Calculated properties

[GGA-PBEsol] Re diffusion along the coincidence interface of Mo(001) with TiN(001), matched at 8:9 surface cells, rotated by 45°, TiN strained by -0.7% and -0.7% (remark: the same calculation in r2SCAN missed its lab check; an idealized interface): segregation energy relative to the most stable site in bulk Mo (negative = favourable) = -0.65 eV
[r2SCAN+rVV10] P21/c HfO2 with 6.25% of the cations replaced by Mg and 6.25% by Mo, stress-free, one quasi-random Hf28Mg2Mo2O64 cell (remark: not checked against measurements): calculated band gap (counting any defect levels) = 2.04 eV
[RPBE] diffusion of the pair of substitutional Si and a vacancy on Rh sites along the Σ3 (112)[1-10] symmetric tilt grain boundary in CsCl-type RhAl (remark: not checked against measurements; the defect's lowest form includes an antisite, and might come apart): energy change on moving the defect from bulk RhAl to the boundary (negative if energetically favourable) = -1.46 eV
[r2SCAN on HSE06 geometries] monoclinic ZrO2 in P21/c, C on O's site next to Cl on O's site, charge -2, spin 1/2, on the O site with 4 Zr at a mean 2.21 Å and the O site with 3 Zr at a mean 2.09 Å, about C1 symmetry, nucleus: Zr with 7 O at 2.06 to 2.28 Å, 3.11 Å from the atom with the most spin: Voronoi atomic spin population ρ = 0.180 electrons
[LAK on r2SCAN geometries] amorphous In-Ga-Zn oxide (In:Ga:Zn = 1:1:4), O atom (bonded to 1 In, 1 Ga and 2 Zn at 2.00 to 2.15 Å), defect-free, quenched sample 6 (remark: such values missed their lab check; a learned potential made the glass): ¹⁷O quadrupolar coupling constant C_Q = 2.13 MHz
[r2SCAN+rVV10] Ge(100)-(2×1), with one H on each dimer atom, etch step (*Ge)2(*GeH)GeH + F2(g) → (*Ge)2(*GeH)GeF + HF(g) (F2 replacing H), 1.28 nm² cell (remark: not checked against measurements): net energy change from isolated reactants to isolated products = -6.02 eV
[HSE] 4H-SiC, platinum-on-silicon substitution (Pt_{Si}), 4H polytype, charge -1, spin 3/2, on the hexagonal site of Si, about C3v symmetry, nucleus: C with 3 Si at 1.84 Å and 1 Pt at 2.07 Å, 2.07 Å from the atom with the most spin, mean of 3 alike: smallest-magnitude principal value of the ¹³C hyperfine tensor = 2.36 MHz, intermediate-magnitude principal value of the ¹³C hyperfine tensor = 2.60 MHz, principal ¹³C hyperfine coupling constant of largest magnitude = 21.9 MHz, core-polarization contribution to the ¹³C isotropic hyperfine coupling constant = -9.62 MHz
[r²SCAN] amorphous Ga-Zn-O with Ga:Zn = 1:1, O atom (bonded to 2 Ga and 1 Zn; 3.12 Å from the defect) at an O vacancy holding two H (charge 0; as two H on metals; the missing O was bonded to 2 Ga and 1 Zn; nearest metals Ga at 1.7 Å, Ga at 2.0 Å, Zn at 2.4 Å, Zn at 3.0 Å and Zn at 3.3 Å) (remark: such values missed their lab check; a learned potential made the glass): ¹⁷O quadrupolar coupling constant C_Q = 5.29 MHz, electric field gradient asymmetry parameter = 0.74
[r2SCAN on HSE06 geometries] alpha-Al2O3 in R-3c, No. 167, copper interstitial next to a carbon-on-oxygen substitution (Cu_{i}–C_{O}), charge 0, spin 1/2, about C1 symmetry, nucleus: Al with 5 O at 1.84 to 2.12 Å, 1 C at 1.93 Å and 1 Cu at 2.21 Å, 2.21 Å from the atom with the most spin (remark: the isotropic part lacks core polarization): a_iso(²⁷Al) = 18.9 MHz, b(²⁷Al) = (A_∥ − A_iso)/2 = 3.37 MHz
[HSE] beta-Si3N4 in P63/m, C on Si's site next to Ti on Si's site, in its lowest form at each charge (remark: the supercell may bias an open shell's anisotropy; not checked against measurements): dΔE_f/dε for (001) in-plane biaxial strain (positive in tension), q = +1, ε_F = 0 at the VBM = -153 meV/%, strain derivative of the defect formation energy for uniaxial stress along [100] (tensile strain positive), charge state +1, E_F at the VBM, minimum over defect orientations = -146 meV/%, formation energy change per unit tensile strain under [100] uniaxial stress, highest value over orientations, q = +1, E_F at the valence band maximum = 86 meV/%
[r2SCAN+rVV10] clean Co(0001), N atom (bonded to 3 H, and to Co of the surface) of intact adsorbed NH3, coverage 1.19 per nm²: N-H bond distance = 1.02 angstrom, N(adsorbate)-Co(surface) bond distance = 2.09 angstrom, height along the surface normal, measured from the adsorbate-free slab's topmost heavy atom = 2.3 angstrom
[HSE06 (partly with r2SCAN force constants) + T-matrix and Boltzmann transport] C in Fd-3m, Ca on C's site, charge +2, 2 unpaired electrons, no free-carrier scattering (remark: the same calculation in r2SCAN missed its lab check on dopants that give free carriers; leaves out scattering by the defect's spin or reorientation; may not be converged in the phonon mesh; rough, as its spin state depends on the k-points): critical defect concentration for a 10% drop in κ_L at room temperature = 1.2e+18 cm^-3, critical defect concentration for a 50% drop in κ_L at room temperature = 1.7e+19 cm^-3
[RPBE//r2SCAN+rVV10] Cl-adsorbed ZrN(100) (θ = 4.8 Cl/nm², initially adsorbate-free surface), reaction 1/2 Cl2(g) → Cl(surface), 0.84 nm² cell (remark: not checked against measurements): average reaction energy from zero to this coverage = -2.66 eV, mean energy of reaction for raising the coverage from 2.4 per nm² to this value = -2.48 eV
[HSE06 on r2SCAN+rVV10 geometries] In2SeTe bilayer of GaSe-type layers in AbbA CbbC stacking, the lower layer Se-In-In-Te and the upper Te-In-In-Se from the bottom, sites lettered from the bottom, anions in capitals (remark: not checked against measurements): calculated band gap = 1.58 eV
[ωB97M-V/SMD//B3LYP-D4] the second transition state in the aqueous cleavage of the Ge-Si bond of Ge(SiH3)(OH)2-SiH3 (a cluster model of SiGe) by water, 2 further explicit waters, in pure water, direct path with no adduct; at this point: 2 H transfers: IAO net charge q(Ge) of the central atom = 1.32 e, IAO-derived partial atomic charge on the Si being displaced = -0.23 e
[HSE06-D3(BJ)//r2SCAN+rVV10 with a CCSD(T) cluster correction] OH-terminated α-cristobalite SiO2(101) with 4.9 OH nm⁻² as single silanols, reaction O-H* + SiH3(NEt2) → O-SiH3* + HNEt2 (first ligand exchange), 1.63 nm² cell (remark: not checked against measurements): E_ads before reaction (negative = bound) = -0.81 eV, net energy change from isolated reactants to isolated products = -0.73 eV, reaction energy from isolated reactants to adsorbed products (before desorption) = -1.42 eV, desorption energy of the gas-phase product = 0.69 eV
[r²SCAN] TiSi2 in Cmcm, (001) surface, C49 structure, axes a < c < b, 17.8 Å slab, relaxed in the 1×1 cell, cut between atomic planes 1.78 Å apart, with Ti and Si outermost on both sides, for the Ti atom 0.19 Å below the outermost atom: out-of-plane displacement Δz from the bulk site (positive outward) = -0.09 angstrom, in-plane displacement from the bulk position = 0.02 angstrom, q_Bader = 1.25 e, nearest Ti–Si separation = 2.52 angstrom
[HSE] m-HfO2, hydrogen interstitial next to a tantalum-on-hafnium substitution (H_{i}–Ta_{Hf}), charge +1, spin 1/2, about C1 symmetry, nucleus: O with 1 Ta at 2.09 Å and 3 Hf at 2.15 to 2.26 Å, 2.09 Å from the atom with the most spin (remark: this charge is never the stable one): isotropic part of the ¹⁷O hyperfine tensor = -0.49 MHz, ¹⁷O dipolar hyperfine coupling T (A∥ = a_iso + 2T) = -7.22 MHz, e²qQ/h for ¹⁷O = -1.25 MHz, asymmetry parameter η = 0.78, Voronoi atomic spin population ρ = 0.060 electrons, p contribution to the site's PAW-sphere spin magnetisation = 0.020 electrons
[r2SCAN with semicore states] amorphous In-Ga-O with In:Ga = 3:1, In atom (bonded to 6 O at 2.07 to 2.38 Å), defect-free, quenched sample 7 (remark: such values missed their lab check, which had only other elements; a learned potential made the glass): ¹¹⁵In quadrupole coupling C_Q (eQV_zz/h) = 222 MHz
[r²SCAN] amorphous In-Ga-Zn oxide (In:Ga:Zn = 1:3:2), Ga atom (with a share of the trapped electrons; neighbours O at 1.95, 1.95 and 1.98 Å; nearest metal Zn at 2.56 Å; 1.46 Å from the defect) at an O vacancy with one H 2.6 Å away (charge -1; as H on metal; the missing O was bonded to 1 Ga and 3 Zn; the metals nearest to the vacant site are Ga at 1.5 Å, Zn at 1.7 Å, Zn at 1.8 Å, Zn at 3.0 Å and Ga at 3.3 Å) (remark: such values missed their lab check; a learned potential made the glass; metals trap two of the electrons, and in HSE06 such forms are almost never as stable as charge +1): ⁷¹Ga QCC (C_Q) = 17.6 MHz, electric field gradient asymmetry parameter = 0.72
[r²SCAN] AlN, nitrogen self-interstitial next to a scandium-on-aluminum substitution (N_{i}–Sc_{Al}), charge 0, Cs symmetry, local vibrational mode: the only one, mainly a stretch of N-N: fraction of the mode's kinetic energy on one N atom 1.35 Å from the defect N atom = 0.50, mode kinetic energy fraction on the defect N = 0.48, angle of the mode eigenvector to the crystallographic c axis at the defect's nitrogen atom = 83 degrees
[r2SCAN+rVV10] amorphous InGaZnO4, reaction Zn-O + CH3OH → Zn-OCH3 + H-O of one molecule with one Zn-O bond, at one 2.05 Å bond picked for a low transition state, with the attacked Zn bonded to 4 O, and the leaving O to 2 Ga and 2 Zn at angles of 99°, 113° and 126° to the bond, in the product (remark: a learned potential made the glass; other bonds change too; the molecule falls apart with no barrier): q_Bader(attacked Zn) = 1.29 e, Bader charge q(O) of the leaving atom = -1.33 e, QTAIM charge of the molecule's O atom = -1.22 e, Bader effective charge of the H atom that undergoes transfer = 0.65 e
[r²SCAN] β-Ga2O3 in C2/m, No. 12, gadolinium-on-gallium substitution (Gd_{Ga}), octahedral Ga site, neutral: Gd off-centering distance d_off = 0.21 angstrom
[HSE06 on r2SCAN geometries] interstitially incorporated Ir in amorphous Zr2Al2O7, mean over cells' lowest sites (remark: not checked against measurements; a learned potential made the glass): (+/3+) thermodynamic transition level above the valence band edge = 2.27 eV, (-/+) thermodynamic transition level above the valence band edge = 3.75 eV